Crystal; Space group; Theory; Theoretical band gap, with any spin-orbit shift, less the depth of the self-trapped electron's level [eV]
Na2ThCl6; P42/mnm, #136; derived from HSE06, and from the study of self-trapping (r2SCAN, with the carrier's self-interaction removed), with any spin-orbit correction; 4.36
Sb2O2(SeO3); Aem2, #39; derived from HSE06, and from the study of self-trapping (r2SCAN+rVV10, with the carrier's self-interaction removed), with any spin-orbit correction; 0.74